compound  space group  case  observed  theory  remark  result
orthorhombic TiTa2NbAl12  Pmmm  neutral Nb on the Al site (site 5 of 6), 32-atom cell, from the pure elements  -  GGA-PBE  -  defect formation energy 0.90 eV
orthorhombic YScAl3N5  Imm2  -  -  GGA-PBE  -  average distance between Al and its 6 nearest neighbours 2.164 Å
monoclinic Ga2AlP2As  Cm  -  -  GGA-PBE  doubtful  conduction-band effective mass 0.36 mₑ
cubic Ni20B6Sn3  Fm-3m  neutral vacant B site, 29-atom cell, from the pure elements  -  r²SCAN  -  defect formation energy 1.91 eV
trigonal CdHg5S5Se  P3m1  -  -  MACE-MPA-0 (machine-learned potential)  -  G_Hill 13.97 GPa; isotropic Young's modulus in the Voigt–Reuss–Hill (VRH) scheme 38.06 GPa; elastic stiffness coefficient c11 64.91 GPa; elastic stiffness coefficient c12 38.84 GPa; elastic stiffness coefficient c13 32.09 GPa; elastic stiffness coefficient c33 79.84 GPa
monoclinic InGaAlN3  Cm  (010)-oriented surface, 4.9 Å film  -  HSE06@PBE  -  calculated bandgap 1.91 eV
C15 ZrMo2  Fd-3m  neutral Zr vacancy, 24-atom cell, Zr-rich  -  GGA-PBEsol  -  defect formation energy 5.69 eV
cubic Y4P3N  Pm-3m  -  -  PET-OMat-S (machine-learned potential)  -  G_Hill 60.83 GPa; isotropic Young's modulus in the Voigt–Reuss–Hill (VRH) scheme 149.0 GPa; highest zone-center phonon frequency of the computed cell 309.5 1/cm; VRH Poisson's ratio 0.225; speed of sound (longitudinal, polycrystalline) 6.122 km/s; shear sound speed (polycrystalline) 3.648 km/s
trigonal GaAl3N4  P3m1  Ge on the Ga site, 1 in 4  -  MACE-MPA-0 (machine-learned potential)  -  substitution energy 1.13 eV
Cu3VSe4  P-43m  -  a = 5.569 Å (sulvanite type)  r²SCAN  -  lattice constant a 5.585 Å
cubic Cu2O  Pn-3m  Mg on the Cu site, 25% Mg  -  GGA-PBE  -  lattice constant a 4.409 Å; doped-site bond distance d_avg, averaged over the 2 nearest neighbours 1.946 Å; relative change in volume per atom 7.132 %
monoclinic V2Pt5NiSi8  Pm  -  -  r²SCAN  -  ΔHf -0.56 eV atom⁻¹